## ScRhGa in P-6m2, No. 187
r2SCAN results
theoretical density: 7.218 g/cm^3
avg. NN distance r_NN: 2.646 angstrom
lattice parameter a: 4.331 angstrom
lattice constant c: 3.081 angstrom
mean distance d_avg of the 3 nearest atoms from the Rh site: 2.501 angstrom